{"compound": "anatase TiO2", "system": "(001) film at +1% biaxial strain, space group I41/amd, the ideal anatase cell's axes a ≤ b", "method": "PBEsol on r²SCAN+rVV10 geometries", "remark": "not checked against measurements", "site-averaged aa component of the Ti Born effective charge tensor [e]": 6.53, "mean Born charge of titanium in the b direction [e]": 6.53, "mean cc component of the Born effective charge tensor of Ti [e]": 5.81, "site-averaged aa component of the O Born effective charge tensor [e]": -3.27, "mean Born charge of oxygen in the b direction [e]": -3.27, "mean cc component of the Born effective charge tensor of O [e]": -2.91}
{"compound": "rutile cell of 8 TiO2 formula units in which germanium replaces 1 of the titanium atoms", "system": "(101) film clamped to the lattice of RuO2, space group P-1, the ideal rutile cell's axes", "method": "PBEsol on r²SCAN+rVV10 geometries", "remark": "not checked against measurements", "site-averaged aa component of the Ti Born effective charge tensor [e]": 6.28, "mean Born charge of titanium in the b direction [e]": 6.02, "mean cc component of the Born effective charge tensor of Ti [e]": 7.36, "site-averaged aa component of the Ge Born effective charge tensor [e]": 4.94, "mean Born charge of germanium in the b direction [e]": 4.81, "mean cc component of the Born effective charge tensor of Ge [e]": 5.38}
{"compound": "rutile TiO2 codoped with 1 La_Ti and 1 F_O per 16 f.u.", "system": "lowest arrangement found, stress-free, space group Cm, the ideal rutile cell's axes a ≤ b", "method": "PBEsol on r²SCAN+rVV10 geometries", "remark": "not checked against measurements; the rutile cell is partly reconstructed; the rutile cell can't hold a distortion that may lower it", "site-averaged aa component of the Ti Born effective charge tensor [e]": 5.80, "mean Born charge of titanium in the b direction [e]": 5.87, "mean cc component of the Born effective charge tensor of Ti [e]": 7.00, "site-averaged aa component of the La Born effective charge tensor [e]": 3.98, "mean Born charge of lanthanum in the b direction [e]": 4.38, "mean cc component of the Born effective charge tensor of La [e]": 5.52}
{"compound": "perovskite SrTiO3 with 1 Mg and 2 Nb both substituting for Ti per 4 formula units", "system": "lowest arrangement found, stress-free, space group P1, pseudocubic axes a ≤ b ≤ c", "method": "PBEsol on r²SCAN+rVV10 geometries", "remark": "not checked against measurements", "site-averaged aa component of the Ti Born effective charge tensor [e]": 6.90, "mean Born charge of titanium in the b direction [e]": 6.76, "mean cc component of the Born effective charge tensor of Ti [e]": 6.70, "site-averaged aa component of the Mg Born effective charge tensor [e]": 2.73, "mean Born charge of magnesium in the b direction [e]": 2.68, "mean cc component of the Born effective charge tensor of Mg [e]": 2.68}
{"compound": "perovskite SrTiO3 with 1 Sr replaced by Ba in a supercell of 4 formula units", "system": "(001) film at +3% biaxial strain, space group Pmm2, pseudocubic axes a ≤ b", "method": "PBEsol on r²SCAN+rVV10 geometries", "remark": "not checked against measurements; for one orientation of the dopants; its symmetry isn't settled", "site-averaged aa component of the Ti Born effective charge tensor [e]": 5.66, "mean Born charge of titanium in the b direction [e]": 5.66, "mean cc component of the Born effective charge tensor of Ti [e]": 6.95, "site-averaged aa component of the O Born effective charge tensor [e]": -2.77, "mean Born charge of oxygen in the b direction [e]": -2.77, "mean cc component of the Born effective charge tensor of O [e]": -3.17}
{"compound": "TiO2 with a rutile-type crystal structure", "system": "(100) film clamped to the lattice of WO2, space group C2, the ideal rutile cell's axes", "method": "PBEsol on r²SCAN+rVV10 geometries", "remark": "not checked against measurements; one mode may be slightly unstable", "site-averaged aa component of the Ti Born effective charge tensor [e]": 5.29, "mean Born charge of titanium in the b direction [e]": 5.86, "mean cc component of the Born effective charge tensor of Ti [e]": 7.56, "site-averaged aa component of the O Born effective charge tensor [e]": -2.64, "mean Born charge of oxygen in the b direction [e]": -2.93, "mean cc component of the Born effective charge tensor of O [e]": -3.78}
{"compound": "perovskite SrTiO3 with 4 Sr replaced by Ca in a supercell of 8 formula units", "system": "one quasi-random cell, (110) film at 0% biaxial strain, space group Pm, pseudocubic axes a ≤ b", "method": "PBEsol on r²SCAN+rVV10 geometries", "remark": "not checked against measurements; for one orientation of the dopants", "site-averaged aa component of the Ti Born effective charge tensor [e]": 6.84, "mean Born charge of titanium in the b direction [e]": 5.90, "mean cc component of the Born effective charge tensor of Ti [e]": 6.82, "site-averaged aa component of the O Born effective charge tensor [e]": -3.12, "mean Born charge of oxygen in the b direction [e]": -2.82, "mean cc component of the Born effective charge tensor of O [e]": -3.12}
{"compound": "TiO2 (anatase, 8 f.u.) with Ga on 2 of the Ti sites and Cl on 2 of the O sites", "system": "lowest arrangement found, stress-free, space group P21, the ideal anatase cell's axes a ≤ b", "method": "PBEsol on r²SCAN+rVV10 geometries", "remark": "not checked against measurements; the anatase cell is probably only metastable", "site-averaged aa component of the Ti Born effective charge tensor [e]": 6.04, "mean Born charge of titanium in the b direction [e]": 6.04, "mean cc component of the Born effective charge tensor of Ti [e]": 4.74, "site-averaged aa component of the Ga Born effective charge tensor [e]": 3.21, "mean Born charge of gallium in the b direction [e]": 3.21, "mean cc component of the Born effective charge tensor of Ga [e]": 3.66}
{"compound": "rutile TiO2 codoped with 1 Ca_Ti and 2 F_O per 16 f.u.", "system": "lowest arrangement found, stress-free, space group P1, the ideal rutile cell's axes a ≤ b", "method": "PBEsol on r²SCAN+rVV10 geometries", "remark": "not checked against measurements; the rutile cell can't hold a distortion that may lower it", "site-averaged aa component of the Ti Born effective charge tensor [e]": 5.89, "mean Born charge of titanium in the b direction [e]": 5.83, "mean cc component of the Born effective charge tensor of Ti [e]": 7.06, "site-averaged aa component of the Ca Born effective charge tensor [e]": 2.70, "mean Born charge of calcium in the b direction [e]": 2.71, "mean cc component of the Born effective charge tensor of Ca [e]": 3.12}
{"compound": "Ruddlesden-Popper Sr2TiO4 with 1 La for Sr and 1 Al for Ti in 4 formula units", "system": "lowest arrangement found, stress-free, space group Pmm2, the ideal Ruddlesden-Popper cell's axes a ≤ b", "method": "PBEsol on r²SCAN+rVV10 geometries", "remark": "not checked against measurements", "site-averaged aa component of the Ti Born effective charge tensor [e]": 6.53, "mean Born charge of titanium in the b direction [e]": 6.53, "mean cc component of the Born effective charge tensor of Ti [e]": 4.98, "site-averaged aa component of the Al Born effective charge tensor [e]": 3.81, "mean Born charge of aluminum in the b direction [e]": 3.81, "mean cc component of the Born effective charge tensor of Al [e]": 3.04}
{"compound": "TiO2 (anatase, 8 f.u.) with 2 of the Ti sites occupied by Gd and 1 of the O sites vacant", "system": "lowest arrangement found, stress-free, space group P1, the ideal anatase cell's axes a ≤ b", "method": "PBEsol on r²SCAN+rVV10 geometries", "remark": "not checked against measurements; the anatase cell is probably only metastable; the anatase cell is partly reconstructed", "site-averaged aa component of the Ti Born effective charge tensor [e]": 5.17, "mean Born charge of titanium in the b direction [e]": 4.95, "mean cc component of the Born effective charge tensor of Ti [e]": 5.42, "site-averaged aa component of the Gd Born effective charge tensor [e]": 4.02, "mean Born charge of gadolinium in the b direction [e]": 4.36, "mean cc component of the Born effective charge tensor of Gd [e]": 4.37}
{"compound": "perovskite SrTiO3 with 1 Zr for Ti in 4 formula units", "system": "(110) film at 0% biaxial strain, space group P1, pseudocubic axes a ≤ b", "method": "PBEsol on r²SCAN+rVV10 geometries", "remark": "not checked against measurements; for one orientation of the dopants", "site-averaged aa component of the Ti Born effective charge tensor [e]": 6.54, "mean Born charge of titanium in the b direction [e]": 6.54, "mean cc component of the Born effective charge tensor of Ti [e]": 6.43, "site-averaged aa component of the O Born effective charge tensor [e]": -3.01, "mean Born charge of oxygen in the b direction [e]": -3.02, "mean cc component of the Born effective charge tensor of O [e]": -3.02}
{"compound": "perovskite SrTiO3 with 3 Sr replaced by Ba in a supercell of 4 formula units", "system": "lowest arrangement found, stress-free, space group Pm, pseudocubic axes a ≤ b ≤ c", "method": "PBEsol on r²SCAN+rVV10 geometries", "remark": "not checked against measurements; a lower form of the perovskite cell exists", "site-averaged aa component of the Ti Born effective charge tensor [e]": 6.52, "mean Born charge of titanium in the b direction [e]": 6.39, "mean cc component of the Born effective charge tensor of Ti [e]": 6.39, "site-averaged aa component of the O Born effective charge tensor [e]": -3.08, "mean Born charge of oxygen in the b direction [e]": -3.04, "mean cc component of the Born effective charge tensor of O [e]": -3.04}